At the v2-sregTM level, ordered Cs2Na0.5Li0.5BP2 in Cm shows a calculated direct gap Eg,dir of 2.020 eV.